[r2SCAN] an O vacancy near the interface of amorphous SiO2 on β-Ga2O3(-201), 5.1 Å into the amorphous SiO2 from interface 1, total charge 0, reaction: Si-Si + HF → Si-F + H-Si (remark: one path at one site in one model; an end point may not be fully relaxed; not checked against measurements): energy of the initial state relative to the neutral site alone and HF in the gas = 0.02 eV, energy of the transition state relative to the neutral site alone and HF in the gas = 1.34 eV, energy of the final state relative to the neutral site alone and HF in the gas = -1.63 eV
[r²SCAN+rVV10] α-AlF3, (11-20) surface, top Al atom (originally bonded to 5 F) carrying 1 HCOO (the surface has 1 F fewer), simulation cell with a 1.39 nm² cross-section parallel to the surface: Bader charge of the Al atom = 2.64 e, total Bader charge of the ligands = -0.84 e, outward displacement of the Al atom = -0.04 Å, length of the Al atom's shortest bond to the surface = 1.75 Å, number of the Al atom's remaining bonds to the surface = 4
[PBEsol on r²SCAN geometries] SiO2, recoiling Si atom, α-quartz structure, bonded to 4 O, 180-atom cell at 0 K, kicked along [-0.41 0.18 0.24 -1], 51° from pointing at a bonded neighbour, on a line that passes 1.2 Å from the O atom 1.1 Å ahead, one trajectory after a recoil of 32.6 eV (remark: not checked against measurements): energy stored in the relaxed damage = 9.03 eV
[HSE06 on r²SCAN geometries] non-crystalline In–Ga–Zn oxide with [In]:[Ga]:[Zn] = 10:1:1, O atom (neighbours Ga at 1.88 Å (which has 4 O), Zn at 1.97 Å (4 O), In at 2.22 Å (5 O), In at 2.33 Å (5 O); 2.85 Å from the defect) at interstitial H (charge -1; as H on metal; nearest metals In at 1.8 Å, Zn at 2.7 Å, In at 2.9 Å, In at 3.3 Å and Ga at 3.3 Å) (remark: such values missed their lab check; a learned potential made the glass; the structure isn't a minimum in HSE06; usually not the lowest form at this charge): quadrupole coupling C_Q of ¹⁷O = -2.74 MHz, field-gradient asymmetry η = 0.32
[transition-state theory with Eckart tunneling on ωB97M-V//ωB97X-D3(BJ) (ωB97X-V for some structures)] insertion reaction W(CH3)6 + SiF2 → W(SiF2CH3)(CH3)5 in the gas phase (remark: this method missed its lab check on rates; overstated, as the saddle lies below the reactants; may be far slower at low pressure): log10 of the rate constant in cm³ molecule⁻¹ s⁻¹ (100 °C, high-pressure limit) = -15.5, log10 of the rate constant in cm³ molecule⁻¹ s⁻¹ (200 °C, high-pressure limit) = -15.4, log10 of the rate constant in cm³ molecule⁻¹ s⁻¹ (300 °C, high-pressure limit) = -15.3, log10 of the rate constant in cm³ molecule⁻¹ s⁻¹ (400 °C, high-pressure limit) = -15.2
[r2SCAN] trigonal yttrium oxyfluoride, vanadium incorporated on the Y sublattice: distance from the V atom to its nearest neighbour, O (charge +2) = 1.72 Å, displacement of the V atom from the lattice site (charge +2) = 0.70 Å, distance from the V atom to its nearest neighbour, O (charge +1) = 1.78 Å, displacement of the V atom from the lattice site (charge +1) = 0.56 Å, distance from the V atom to its nearest neighbour, O (charge 0) = 1.96 Å, displacement of the V atom from the lattice site (charge 0) = 0.31 Å
[HISS] an N dangling bond (backed by two Si and one Ga) with added F near the interface of Si3N4 on the polar faces of Al0.25Ga0.75N, 1.4 Å into the amorphous Si3N4 from interface 1, the metal face, (0001), of Al0.25Ga0.75N against Si3N4 (remark: one site in one model; the site was built around H, so may be tight; a lower structure may be missing; the passivant doesn't stay bonded at the defect; the defect moves or rebonds away from this site; not checked against measurements): passivation reaction energy (negative if exothermic) exchanging atoms with F2 molecules (Fermi level at mid-gap of Al0.25Ga0.75N) = -1.31 eV, passivation reaction energy (negative if exothermic) from HF, releasing 1/2 H2 (Fermi level at mid-gap of Al0.25Ga0.75N) = 1.73 eV
[r²SCAN on HSE06 geometries] ordered Hf0.5Zr0.5O2 in Pc, monoclinic, Co incorporated on the Hf sublattice (Co_Hf), polar orthorhombic phase, Hf and Zr in alternate (001) planes, charge -2, spin 3/2, about C1 symmetry, nucleus: O with 1 Zr at 2.05 Å, 1 Hf at 2.07 Å and 1 Co at 2.08 Å, 2.08 Å from the atom with the most spin (remark: in a test radical the isotropic part was over 25% off the all-electron value): isotropic ¹⁷O hyperfine coupling a = -13.2 MHz, axial ¹⁷O hyperfine coupling b (A∥ = a + 2b) = -2.46 MHz
[PBEsol] substitutional Cu on Si sites at the WSi2(110)/TiN(111) interface (tetragonal WSi2, Ti-terminated TiN), one solute per 0.71 nm² of interface, lattice-matched at 4:9 surface cells with a 0.2° twist, mismatch strain of 1.2% and 0.4% taken up by TiN (remark: the same calculation in r2SCAN missed its lab check; an idealized interface, with no sites tried inside the TiN; the conductor would break within itself first): Rice-Wang change in the work of separation per solute atom (negative if embrittling) (solute on the TiN fracture surface) = 0.83 eV
[HSE06 on r²SCAN geometries] non-crystalline In–Ga–Zn oxide with [In]:[Ga]:[Zn] = 4:1:1, O atom (bonded to 4 In; 3.81 Å from the defect) at an O vacancy holding one H (charge -1; as H on metal; the missing O was bonded to 4 In; nearest metals In at 1.6 Å, In at 2.0 Å, In at 2.3 Å, In at 2.7 Å and In at 3.8 Å) (remark: such values missed their lab check; a learned potential made the glass; it may ionize in a larger cell; metals trap two of the electrons, and in HSE06 such forms are almost never as stable as charge +1): quadrupole coupling C_Q of ¹⁷O = -1.74 MHz
[LAK on r²SCAN geometries] am-InGaZnO4, O atom (bonded to 3 In; 2.41 Å from the defect) at interstitial H (charge +1; as a hydroxyl; nearest metals In at 2.5 Å, Zn at 2.5 Å, Zn at 2.5 Å, Ga at 2.8 Å and Zn at 3.1 Å) (remark: such values missed their lab check; a learned potential made the glass): quadrupole coupling C_Q of ¹⁷O = 4.36 MHz
[r2SCAN] ordered AlSb0.125As0.875 in F-43m, cubic, Ti incorporated on the Al sublattice (Ti_Al), ordered-alloy host, Wyckoff position 16e, coordinated by 4 As atoms (mean bond length 2.48 Å): distance from the Ti atom to its nearest neighbour, As (charge +1) = 2.50 Å, displacement of the Ti atom from the lattice site (charge +1) = 0.04 Å, distance from the Ti atom to its nearest neighbour, As (charge 0) = 2.54 Å, displacement of the Ti atom from the lattice site (charge 0) = 0.03 Å, distance from the Ti atom to its nearest neighbour, As (charge -1) = 2.57 Å, displacement of the Ti atom from the lattice site (charge -1) = 0.01 Å